First-principles data

| crystal | space group | functional | mean interband contribution to Im ε between 800 and 2500 nm | volume-normalized absorption cross-section of a small spherical particle in water, averaged over λ = 700–1350 nm [μm² per μm³] | volume-normalized absorption cross-section of a small spherical particle in water, averaged over λ = 400–700 nm [μm² per μm³] |
|---|---|---|---|---|---|
| TaNb5C6 | C2/m | r²SCAN | 16.7 | 5.8 | 21.0 |
| Ta2Zn3Al14Ge | R-3m | r²SCAN | 128.0 | 1.3 | 6.0 |
| NbNi4Zn | F-43m | r²SCAN | 61.1 | 3.8 | 12.6 |
| VMn | Pm-3m | r²SCAN | 24.2 | 5.7 | 9.5 |
| Hf2Ni2Sn | P42/mnm | r²SCAN | 40.1 | 3.8 | 12.5 |
| CaDyTe2 | P4/mmm, no. 123 | r²SCAN | 1.0 | 28.4 | 5.7 |
| TaTc | Pm-3m, no. 221 | r²SCAN | 8.3 | 2.7 | 6.8 |
| HfN2Sc | P63/mmc, no. 194 | r²SCAN | 21.3 | 7.2 | 27.5 |
| InS2Sn | P4/mmm, no. 123 | r2SCAN+rVV10 | 15.4 | 6.7 | 13.2 |
| K6O | I4/mmm | r²SCAN | 4.2 | 65.8 | 27.9 |
| TiW7 | Im-3m, no. 229 | r²SCAN | 36.3 | 4.1 | 11.8 |
| BiLa12Rh6 | Im-3, no. 204 | r²SCAN | 40.6 | 4.6 | 16.5 |